DFT results

DFT (r2SCAN) gives a phenakite-type Li2MoO4(11-20) slab (O termination above 2 O, from the bulk band edges) an electron affinity (EA) of 3.81 eV.

r2SCAN with HSE06 band edges predicts that an In vacancy (V_In) in stannite CuInSe4Zn2 has a no. of unpaired electrons for defect charge +2 of 1, a no. of unpaired electrons for defect charge +1 of 0.00, a no. of unpaired electrons for defect charge 0 of 1, a no. of unpaired electrons for defect charge -1 of 2, a no. of unpaired electrons for defect charge -2 of 1 and a no. of unpaired electrons for defect charge -3 of 0.00.

r2SCAN with HSE06 band edges predicts that Ag vacancy in AgAuIn2O4 in P-6m2 (in equilibrium with the phases into which the crystal would decompose) has an E_form at the VBM (q = 0) of 1.11 eV and an E_form at the VBM (q = -1) of 1.23 eV.

DD-RSH-CAM predicts that Be-site Cu (Cu_Be) in tetragonal BeCN2 in I-42d, No. 122 has a trap level Et − Ev (+/0) of 0.26 eV, a donor ionization energy (+/0) of 6.99 eV, an acceptor ionization energy (0/-) of 3.99 eV and a trap depth Ec − Et (0/-) of 3.26 eV.

hybrid DFT (HSE06) predicts that the (001) surface of InRhO3 in Pnma (ending in 2 O over O, from the bulk band edges) has an electron affinity (EA) of 3.45 eV.

PBE0 gives a C–Zr defect pair (C_O–Zr_Al) in sapphire (Al2O3) (remark: C_O–Zr_Al(-2) is lower with its parts further apart; C_O–Zr_Al(-2) has rearranged away from the named sites; the host may rearrange around C_O–Zr_Al(-2)) a trap level Et − Ev (-/2-) of 7.83 eV.

r2SCAN with HSE06 band edges gives Ti vacancy in Ca4TiN4 in P-1 (in the growth that favours it most) an E_form at the VBM (q = -3) of 10.84 eV and an E_form at the VBM (q = -4) of 13.01 eV.

r2SCAN with HSE06 band edges gives an Y vacancy (V_Y) in monoclinic yttrium aluminum nitride YAl3N4 in Cm, No. 8 (in the growth that favours it most) (remark: further charges may be stable) a defect formation energy E^f for a mid-gap Fermi level of 2.97 eV.